Computed values

Formula, Space group, System, Functional, Remark, "Initial-state O 1s binding-energy shift from the perfect crystal (mean over 2 atoms 2.4 Å from the defect's centre, the lower in value of 2 sorts there) [eV]", "Initial-state O 1s binding-energy shift from the perfect crystal (one atom 2.4 Å from the defect's centre, the higher in value of 2 sorts there) [eV]", Initial-state O 1s binding-energy shift from the perfect crystal (one atom 3.0 Å from the defect's centre) [eV], Initial-state O 1s binding-energy shift from the perfect crystal (one atom 3.1 Å from the defect's centre) [eV], Initial-state O 1s binding-energy shift from the perfect crystal (one atom 3.4 Å from the defect's centre) [eV], Initial-state O 1s binding-energy shift from the perfect crystal (one atom 3.5 Å from the defect's centre) [eV]
monoclinic hafnium oxide, P21/c, "F-vacancy pair (FO–VO), charge +1, on the O site with 4 Hf at 2.14 to 2.25 Å and the O site with 3 Hf at 2.04 to 2.14 Å", r2SCAN, such values missed their lab check, 0.28, 0.34, 0.48, 0.25, 0.24, 0.23